- Mn3Si (Fm-3m): MS-PBEl density of states within about 0.2 eV of the Fermi energy 0.465 states/eV per atom, average v<sub>F</sub> 2.789 10⁵ m/s, spin polarization ratio near the Fermi energy -86.26 %, largest on-site spin moment 1.406 Bohr magnetons [measured: ordered moment = 0.19 μB (D0_3, for Mn, 4.2 K, B/D sites)]
- Hf<sub>2</sub>V<sub>3</sub>Rh (R-3m, no. 166), ε<sub>biax</sub> = +0.5% in the (0001) plane: r2SCAN+SOC density of states within about 0.2 eV of the Fermi energy 0.560 states/eV per atom, energy relative to the unstrained structure 0.546 meV per atom, mean biaxial stress (tension positive) 1.182 GPa
- SrAuBi (P-6m2, no. 187): WC density of states within about 0.2 eV of the Fermi energy 0.297 states/eV per atom, average v<sub>F</sub> 3.893 10⁵ m/s
- WNi4Ag3 (I4/mmm), on the lattice of WPt4Ag3: PBEsol density of states within about 0.2 eV of the Fermi energy 0.631 states/eV per atom, single-crystal elastic constant C11 115.3 GPa, single-crystal elastic constant C12 44.70 GPa, single-crystal elastic constant C13 21.54 GPa, single-crystal elastic constant C33 0.74 GPa, single-crystal elastic constant C44 37.00 GPa
- HfTi<sub>2</sub>Ta<sub>2</sub>N<sub>5</sub> (R-3m, no. 166): LDA (remark: doubtful) density of states within about 0.2 eV of the Fermi energy 0.375 states/eV per atom
- Cd4SnTe5 (R-3m): rMS-RPBEl density of states within about 0.2 eV of the Fermi energy 0.178 states/eV per atom
- Ge3Si2C (P3m1): r2SCAN+rVV10 density of states within about 0.2 eV of the Fermi energy 0.097 states/eV per atom
- MnAs2Se2 (P-3m1): HSE06 density of states within about 0.2 eV of the Fermi energy 0.300 states/eV per atom, largest on-site spin moment 3.513 Bohr magnetons
- CaPdP (P63/mmc), +2% biaxial strain in the (10-10) plane, other dimensions held: LDA density of states within about 0.2 eV of the Fermi energy 0.626 states/eV per atom
- Sr<sub>4</sub>Zn<sub>3</sub>Si (Pmm2, no. 25): PBEsol density of states within about 0.2 eV of the Fermi energy 0.755 states/eV per atom
- elemental iron (Fe) (Fm-3m, no. 225), +1.5% axial strain along [111] at fixed cross-section: WC density of states within about 0.2 eV of the Fermi energy 1.635 states/eV per atom, average v<sub>F</sub> 3.734 10⁵ m/s, spin polarization ratio near the Fermi energy -9.21 %
- Nb<sub>4</sub>Ag (I4/m, no. 87): r2SCAN density of states within about 0.2 eV of the Fermi energy 0.833 states/eV per atom, VRH shear modulus G 50.69 GPa, modulus of elasticity (Hill average) 137.4 GPa, single-crystal elastic constant C11 222.3 GPa, single-crystal elastic constant C12 113.4 GPa, single-crystal elastic constant C13 130.8 GPa
- Au<sub>5</sub>Li (P-62m, no. 189): HSEsol density of states within about 0.2 eV of the Fermi energy 0.203 states/eV per atom
- platinum monoboride (PtB) (I4/mmm, no. 139), +1.8% shear deformation between [110] and [001]: r2SCAN density of states within about 0.2 eV of the Fermi energy 0.092 states/eV per atom, energy relative to the unstrained structure 0.837 meV per atom, stress in shear 1.086 GPa
- Cd<sub>4</sub>SnSe<sub>5</sub> (I4/mmm, no. 139), +1.5% strain applied along the [110] axis: r2SCAN density of states within about 0.2 eV of the Fermi energy 0.117 states/eV per atom, energy relative to the unstrained structure 1.131 meV per atom, uniaxial normal stress (compression negative) 1.232 GPa
- RuCu<sub>8</sub> (I4/mmm, no. 139): WC density of states within about 0.2 eV of the Fermi energy 0.696 states/eV per atom
- TaMo2B2 (P4/mbm): LDA (VWN) density of states within about 0.2 eV of the Fermi energy 0.496 states/eV per atom
- CoNiCuAl<sub>2</sub> (P3m1, no. 156), at 12 GPa: LDA density of states within about 0.2 eV of the Fermi energy 0.522 states/eV per atom
- SrTiH<sub>4</sub> (R-3m, no. 166), at 4 GPa: WC density of states within about 0.2 eV of the Fermi energy 0.339 states/eV per atom
- TiW5Al2 (P-4m2): SCAN density of states within about 0.2 eV of the Fermi energy 0.438 states/eV per atom
- Pt2NiIrAl6 (P3m1): optB88-vdW density of states within about 0.2 eV of the Fermi energy 0.286 states/eV per atom
- titanium(IV) carbide (TiC) (P6<sub>3</sub>/mmc, no. 194), at 8 GPa: PBEsol density of states within about 0.2 eV of the Fermi energy 0.252 states/eV per atom, average v<sub>F</sub> 4.421 10⁵ m/s
- Mn5Co3PtNi (P4mm): LDA (VWN) density of states within about 0.2 eV of the Fermi energy 0.890 states/eV per atom, spin polarization ratio near the Fermi energy 47.12 %, largest on-site spin moment 3.187 Bohr magnetons
- Al5PtNi2 (I4/mmm): r2SCAN density of states within about 0.2 eV of the Fermi energy 0.233 states/eV per atom, VRH shear modulus G 69.85 GPa, modulus of elasticity (Hill average) 183.0 GPa, single-crystal elastic constant C11 251.5 GPa, single-crystal elastic constant C12 102.0 GPa, single-crystal elastic constant C13 135.1 GPa
- Nb<sub>2</sub>NiBi (P2<sub>1</sub>/m, no. 11), ε<sub>biax</sub> = +0.5% in the (010) plane: r2SCAN density of states within about 0.2 eV of the Fermi energy 0.809 states/eV per atom, energy relative to the unstrained structure 0.372 meV per atom, mean biaxial stress (tension positive) 0.527 GPa
- Zr<sub>4</sub>CoGa<sub>3</sub> (Pmm2, no. 25): BEEF-vdW density of states within about 0.2 eV of the Fermi energy 0.733 states/eV per atom
- HfTa<sub>2</sub>Ge<sub>2</sub> (P4/mbm, no. 127), -1% strain applied along the [110] axis: HSE06 density of states within about 0.2 eV of the Fermi energy 0.173 states/eV per atom
- V2RhCo (P4/mmm): HSE06 density of states within about 0.2 eV of the Fermi energy 0.814 states/eV per atom, average v<sub>F</sub> 4.518 10⁵ m/s
- NiAgCuAl5 (P3m1): OFR2 density of states within about 0.2 eV of the Fermi energy 0.264 states/eV per atom
- HfZr4N5 (I4/mmm), -1.2% biaxial strain in the (001) plane: LDA density of states within about 0.2 eV of the Fermi energy 0.302 states/eV per atom, energy relative to the unstrained structure 7.127 meV per atom, mean biaxial stress (tension positive) -8.912 GPa
- Rh<sub>4</sub>NiCu (P3m1, no. 156): vdW-DF-cx density of states within about 0.2 eV of the Fermi energy 1.508 states/eV per atom, spin polarization ratio near the Fermi energy -8.29 %, largest on-site spin moment 0.742 Bohr magnetons
- SrAsF (Cmcm, no. 63), at the lattice parameters of BaAsF: r2SCAN (remark: doubtful: the k-mesh, or the interpolation on it, may be too coarse) density of states within about 0.2 eV of the Fermi energy 0.157 states/eV per atom